DFT results

| Compound | Space group | System | Method | Remark | Substitution energy E$_{sub}$ [eV] |
|---|---|---|---|---|---|
| GaInSSe | R3m, No. 160 | Zn$_{\mathrm{In}}$ defect, 1 out of 7 | DFT (LDA) | doubtful: it includes the strain energy of another functional's geometry | 0.44 |
| Zr2CS MAX phase | P63/mmc | Cl substituting for S, 1 in 8 | revTPSS | doubtful: it includes the strain energy of another functional's geometry | 1.32 |
| mullite-type Al$_{4}$Bi$_{2}$O$_{9}$ | - | Pb$_{\mathrm{Bi}}$ defect, 1 out of 4 | DFT-r2SCAN | - | 1.58 |
| BiGa$_{2}$Se$_{4}$ | P4/nnc, No. 126 | Al$_{\mathrm{Ga}}$ defect (site 1 of 2), 1 out of 8 | SevenNet-0+D3(BJ) (machine-learned potential) | - | -0.64 |
| Cr$_{2}$CuSe$_{4}$ | I4$_{1}$/amd, No. 141 | Co$_{\mathrm{Cr}}$ defect, 1 out of 8 | PET-OMat-S (machine-learned potential) | - | 0.74 |
| GaInSe$_{2}$ | - | Hg$_{\mathrm{In}}$ defect in a sheet, 1 out of 8 | DFT-r2SCAN | - | 1.47 |
| TaHfSe$_{3}$Te | Pm, No. 6 | Cl$_{\mathrm{Se}}$ defect (site 4 of 6), 1 out of 12 | r²SCAN+D3(BJ) | - | -0.20 |
| CoCuSi4 | R-3m | Fe substituting for Co, 1 in 4 | PET-OMat-S (machine-learned potential) | - | 0.05 |
| GeSi3C3Sn | P3m1 | Sb substituting for Ge, 1 in 4 | DFT-PBEsol | - | 1.07 |
| SnSi$_{3}$ | P$\bar{4}$m2, No. 115 | Bi$_{\mathrm{Sn}}$ defect, 1 out of 8 | rev-vdW-DF2 | doubtful: it includes the strain energy of another functional's geometry | 1.15 |
| Al$_{2}$Ga$_{3}$P$_{3}$As$_{2}$ | Cm, No. 8 | Zn$_{\mathrm{Ga}}$ defect (next to 4 As), 1 out of 9 | DFT (LDA) | - | 0.79 |
| germanium | - | Sb$_{\mathrm{Ge}}$ defect, 1 out of 32 | DFT-PBEsol | - | 0.85 |
| Ge6SiC | P3m1 | Bi substituting for Ge (site 5 of 6), 1 in 24 | DFT-PBE | - | 1.41 |
| wurtzite gallium phosphide | - | Cd$_{\mathrm{Ga}}$ defect, -0.75% (0001) epitaxial strain, dopant fraction 1/18 | DFT (LDA) | doubtful: it includes the strain energy of another functional's geometry | 1.62 |
| NbHfC$_{2}$ | R$\bar{3}$m, No. 166 | Zr$_{\mathrm{Nb}}$ defect, 1 out of 7 | DFT-PBEsol | - | -0.51 |
| In$_{3}$ScO$_{6}$ | R3, No. 146 | Ca$_{\mathrm{Sc}}$ defect, 1 out of 4 | DFT-PBEsol | - | 4.03 |
| cubic Laves phase Ir$_{2}$Ca | - | Pt$_{\mathrm{Ir}}$ defect, 1 out of 16 | revPBE | doubtful: it includes the strain energy of another functional's geometry | -0.84 |
| aluminum arsenide | - | P$_{\mathrm{As}}$ defect, 1 out of 16 | DFT-PBE | - | -0.25 |
| TiSiC$_{2}$ | P6$_{3}$mc, No. 186 | Nb$_{\mathrm{Ti}}$ defect, 1 out of 8 | SCAN | doubtful: it includes the strain energy of another functional's geometry | 1.05 |
| palladium diselenide | Pa$\bar{3}$, No. 205 | Sb$_{\mathrm{Se}}$ defect, 1 out of 16 | DFT (LDA) | doubtful: it includes the strain energy of another functional's geometry | -0.34 |
| Hf2Zr2CN3 | R-3m | Sn substituting for Zr, 1 in 8 | DFT-PBEsol | - | 6.33 |
| ZrHfCN | R3m, No. 160 | Mo$_{\mathrm{Hf}}$ defect, 1 out of 7 | DFT-PBEsol | doubtful: it includes the strain energy of another functional's geometry | 2.56 |
| Rb3As | P63/mmc | Ge substituting for As, 1 in 6 | DFT-PBEsol | doubtful: it includes the strain energy of another functional's geometry | 1.81 |
| MgCdHgS3 | P3m1 | In substituting for Hg, 1 in 4 | PET-MAD-S 1.6 (machine-learned potential) | - | -0.93 |